the reaction TiCpCl3* → Ti(cyclo[CCHCHCHCH])Cl3* + H* on Al-terminated Al3Ti(110) precovered with 17.1 H per nm² (1.4 nm² cell) was studied in optB88-vdW//rev-vdW-DF2 (remark: the same calculation in rev-vdW-DF2 missed its lab check on clean surfaces' barriers; the surface itself rearranges; the layer rearranges into a higher form than its reference, and a lower one may exist; the search may have missed a lower arrangement of the layer), where its ETS(covered) − ETS(clean), both relative to the gas phase equals -0.09 eV.

Within r2SCAN+rVV10//rev-vdW-DF2, the reaction Cu(hfac)(cod)* → Cu(hfac)* + cod* on Al-terminated θ-CuAl2(001) precovered with 15.9 Al per nm² (1.83 nm² cell, cod: 1,5-cyclooctadiene, hfac: hexafluoroacetylacetonate) (remark: the same calculation in rev-vdW-DF2 missed its lab check on clean surfaces' barriers; the saddle has no imaginary mode on a rigid slab; the surface itself rearranges; it binds differently on the clean surface) is found to have an ETS(covered) − ETS(clean), both relative to the gas phase of -0.15 eV.

the decomposition of adsorbed Si2Cl6 to adsorbed SiCl2SiCl3 and adsorbed Cl on silicon-terminated Mo3Si(110) with 8.9 preadsorbed silicon atoms per square nanometer (1.35 nm² surface supercell) was studied in r2SCAN+rVV10//rev-vdW-DF2 (remark: the same calculation in rev-vdW-DF2 missed its lab check on clean surfaces' barriers; the saddle is mainly another motion than the bond's breaking; it binds differently on the clean surface; the clean surface's value is doubtful), where its ETS(covered) − ETS(clean), both relative to the gas phase equals 0.63 eV.

the reaction H2O* → OH* + H* on Si-terminated PtSi(011) (axes b < a < c) precovered with 7.6 O per nm² (1.58 nm² cell) was studied in RPBE//rev-vdW-DF2 (remark: the layer has a lower arrangement that the search missed; the surface itself rearranges; counts from the reactant's rearranged layer; may include a further rebuilding of the surface), where its ETS(covered) − ETS(clean), both relative to the gas phase equals 0.08 eV.

the reaction Ru(PhEt)(chd)* → Ru(cyclo[CH2CHCHCHCHCH])(PhEt)* + H* on Ru(10-15) precovered with 11.8 H per nm² (1.69 nm² cell, PhEt: ethylbenzene, chd: 1,3-cyclohexadiene) was studied in rev-vdW-DF2 (remark: this method missed its lab check on clean surfaces' barriers; the barrier may be too low, as DFT didn't follow the whole path), where its ETS(covered) − ETS(clean), both relative to the gas phase equals 1.79 eV.

the reaction (CH3)2NNH2* → N(CH3)2* + NH2* on Mo(110) precovered with 2.3 acac per nm² (1.75 nm² cell, acac: acetylacetonate) was studied in optB88-vdW//rev-vdW-DF2 (remark: the same calculation in rev-vdW-DF2 missed its lab check on clean surfaces' barriers; the layer has a lower arrangement that the search missed; the clean surface's cell may differ in width), where its ETS(covered) − ETS(clean), both relative to the gas phase equals 0.74 eV.

the SiH3Cl* → SiH3* + Cl* reaction on Ru-precovered (16.5 Ru/nm²) RuSi(110) of CsCl type with Ru/Si termination (0.97 nm² surface supercell) was studied in rev-vdW-DF2 (remark: this method missed its lab check on clean surfaces' barriers; the surface itself rearranges; the program warned about an electronic state; only an estimate, as no saddle converged; a reactant or product has no intact minimum; it binds differently on the clean surface), where its ETS(covered) − ETS(clean), both relative to the gas phase equals 0.68 eV.

the reaction Ti(CH3)2Cp2* → Ti(cyclo[CCHCHCHCH])(CH3)2(Cp)* + H* on Si-terminated C54-TiSi2(111) precovered with 5.5 I per nm² (1.82 nm² surface supercell) was studied in RPBE//rev-vdW-DF2 (remark: the surface itself rearranges; the layer rearranges into a higher form than its reference, and a lower one may exist; the clean surface was searched harder than the layer), where its ETS(covered) − ETS(clean), both relative to the gas phase equals 1.43 eV.

HCOOH* → HCOO* + H* on Rh(111) with 2.5 nm⁻² of preadsorbed N,N'-dimethylacetamidinate (1.57 nm² cell, Me-amd: N,N'-dimethylacetamidinate) was studied in RPBE//rev-vdW-DF2 (remark: the clean surface's value is doubtful; the clean surface's cell may differ in width), where its ETS(covered) − ETS(clean), both relative to the gas phase equals 0.21 eV.

the reaction Ir(MeCp)(cod)* → Ir(cod)* + (MeCp)* on Ir(111) precovered with 5.6 NH per nm² (1.61 nm² cell, cod: 1,5-cyclooctadiene) was studied in rev-vdW-DF2 (remark: this method missed its lab check on clean surfaces' barriers; the layer has a lower arrangement that the search missed; the search may have missed a lower arrangement of the layer; DFT didn't follow the whole path; it binds differently on the clean surface; the clean surface's value is doubtful), where its ETS(covered) − ETS(clean), both relative to the gas phase equals 1.25 eV.

the reaction AlH(CH3)2* → Al(CH3)2* + H* on Al-terminated γ-TiAl(110) precovered with 7.3 Br per nm² (1.37 nm² surface supercell) was studied in optB88-vdW//rev-vdW-DF2 (remark: the same calculation in rev-vdW-DF2 missed its lab check on clean surfaces' barriers; the layer has a lower arrangement that the search missed; the barrier may be too high, as the path starts above the reactants' lowest state; the saddle has no imaginary mode on a rigid slab; the surface itself rearranges; may include a further rebuilding of the surface; it binds differently on the clean surface), where its ETS(covered) − ETS(clean), both relative to the gas phase equals 0.95 eV.

the reaction Ru(Me-amd)2(CO)2* → Ru(CH3NC(CH3)NCH2)(Me-amd)(CO)2* + H* on Al-terminated RuAl(100) precovered with 1.9 Me-amd per nm² (1.61 nm² cell, Me-amd: N,N'-dimethylacetamidinate) was studied in RPBE//rev-vdW-DF2 (remark: it binds differently on the clean surface), where its ETS(covered) − ETS(clean), both relative to the gas phase equals 1.20 eV.

the reaction SiHCl3* → SiCl3* + H* on Si-terminated NbSi2(10-12) precovered with 3.9 CH3O per nm² (1.53 nm² cell) was studied in r2SCAN+rVV10//rev-vdW-DF2 (remark: the same calculation in rev-vdW-DF2 missed its lab check on clean surfaces' barriers; the saddle is mainly another motion than the bond's breaking; the clean surface's value is doubtful), where its ETS(covered) − ETS(clean), both relative to the gas phase equals 0.03 eV.

Within optB88-vdW//rev-vdW-DF2, the reaction MoH2Cp2* → MoH2(cyclo[CCHCHCHCH])(Cp)* + H* on Si-terminated tetragonal MoSi2(112) precovered with 19.4 Mo per nm² (1.65 nm² cell) (remark: the same calculation in rev-vdW-DF2 missed its lab check on clean surfaces' barriers; the clean surface's value is doubtful; it binds differently on the clean surface) is found to have an ETS(covered) − ETS(clean), both relative to the gas phase of -3.64 eV.

Within r2SCAN+rVV10//rev-vdW-DF2, Al(CH3)3* → Al(CH3)2* + CH3* on acac-precovered (2.5 nm⁻²) Al/Sc-terminated Al3Sc(111) (2.03 nm² cell, acac: acetylacetonate) (remark: the same calculation in rev-vdW-DF2 missed its lab check on clean surfaces' barriers; the layer rearranges into a higher form than its reference, and a lower one may exist; it binds differently on the clean surface; the clean surface's cell may differ in width) is found to have an ETS(covered) − ETS(clean), both relative to the gas phase of 0.68 eV.

the reaction Ni(iPr-amd)2* → Ni(iPr-amd)* + iPr-amd* on Ni/Si-terminated NiSi(111) precovered with 3.9 Cl per nm² (1.54 nm² cell, iPr-amd: N,N'-diisopropylacetamidinate) was studied in optB88-vdW//rev-vdW-DF2 (remark: the same calculation in rev-vdW-DF2 missed its lab check on clean surfaces' barriers; the saddle has no imaginary mode on a rigid slab; the layer rearranges into a higher form than its reference, and a lower one may exist; the search may have missed a lower arrangement of the layer; the clean surface was searched harder than the layer; it binds differently on the clean surface; the clean surface's value is doubtful), where its ETS(covered) − ETS(clean), both relative to the gas phase equals 0.84 eV.

Cl transfer to the surface (SiH2Cl2* → SiH2Cl* + Cl*) on the Si-terminated TaSi2(10-12) slab with a preadsorbed I layer of 6.5 atoms nm⁻² (1.53 nm² surface supercell) was studied in RPBE//rev-vdW-DF2 (remark: the layer rearranges into a higher form than its reference, and a lower one may exist; the search may have missed a lower arrangement of the layer; it binds differently on the clean surface), where its ETS(covered) − ETS(clean), both relative to the gas phase equals 2.90 eV.

bond scission in SiHCl3* giving SiHCl2* + Cl* on Si-terminated tetragonal WSi2(112) after adsorption of an additional 14.5 Si atoms nm⁻² (1.24 nm² surface supercell) was studied in RPBE//rev-vdW-DF2 (remark: the search may have missed a lower arrangement of the layer; the saddle is mainly another motion than the bond's breaking; it binds differently on the clean surface), where its ETS(covered) − ETS(clean), both relative to the gas phase equals -0.04 eV.

Within r2SCAN+rVV10//rev-vdW-DF2, the reaction Ni(CH2CHCH2)(Cp)* → Ni(CH2CHCH2)* + (Cp)* on Si-terminated NiSi2(111) precovered with 5.2 CH3 per nm² (1.15 nm² surface supercell) (remark: the same calculation in rev-vdW-DF2 missed its lab check on clean surfaces' barriers; DFT didn't follow the whole path; the clean surface's value is doubtful; it binds differently on the clean surface) is found to have an ETS(covered) − ETS(clean), both relative to the gas phase of 1.15 eV.

the reaction Si2H6* + F* → SiH3SiH2* + HF* on Si-terminated IrSi(011) (axes b < a < c) precovered with 5.1 F per nm² (1.57 nm² surface supercell) was studied in optB88-vdW//rev-vdW-DF2 (remark: the same calculation in rev-vdW-DF2 missed its lab check on clean surfaces' barriers; the barrier may be too high, as the path starts above the reactants' lowest state; the saddle has no imaginary mode on a rigid slab; the clean surface's value is doubtful; DFT didn't follow the whole path), where its ETS(covered) − ETS(clean), both relative to the gas phase equals 1.55 eV.

the reaction Ni(dmap)2* → Ni(CH3N(CH3)CH2C(CH3)O)(dmap)* + H* on Al/Ni-terminated NiAl(110) precovered with 7.3 CH3 per nm² (1.64 nm² cell, dmap: 1-dimethylamino-2-propoxide) was studied in rev-vdW-DF2 (remark: this method missed its lab check on clean surfaces' barriers; it binds differently on the clean surface), where its ETS(covered) − ETS(clean), both relative to the gas phase equals 1.31 eV.

Within RPBE//rev-vdW-DF2, the dissociation of adsorbed Si3H8 into adsorbed SiH3SiHSiH3 and H on Co/Si-terminated CoSi(100) with 8.5 preadsorbed Cl atoms per nm² (1.17 nm² surface supercell) (remark: the surface itself rearranges; the layer rearranges into a higher form than its reference, and a lower one may exist; the barrier may be too low, as DFT didn't follow the whole path; it binds differently on the clean surface; the clean surface's value is doubtful) is found to have an ETS(covered) − ETS(clean), both relative to the gas phase of 4.68 eV.

the reaction H2* → 2 H* on Al/Rh-terminated RhAl(110) precovered with 15.8 Al per nm² (1.01 nm² surface supercell) was studied in RPBE//rev-vdW-DF2 (remark: the surface itself rearranges; it binds differently on the clean surface), where its ETS(covered) − ETS(clean), both relative to the gas phase equals 1.29 eV.